According to HSE06@PBE, wurtzite AlN [P63mc] (+4.5% biaxial strain in the (0001) plane, other dimensions held) has a theoretical bandgap energy of 4.48 eV. Experimentally, unstrained AlN (wurtzite, P63mc) has a band gap of 6.2 eV (300 K, direct).
At the GGA-PBEsol level, NiP4Si3 [No. 121] shows a theoretical direct band gap of 0.481 eV.
According to GGA-PBEsol, Ca2P2Zn [No. 139] (remark: doubtful: the gap is so narrow that the bands may be inverted) has an electron effective mass of 0.46 m₀.
According to GGA-PBEsol, As2BGa [No. 115] ((001) biaxial strain, ε = +2.4%) has a Voigt–Reuss–Hill shear modulus of 63.64 GPa, an aggregate Young's modulus Y (VRH) of 152.8 GPa, a C11 of 167.1 GPa, a C12 of 25.40 GPa and a C13 of 56.21 GPa.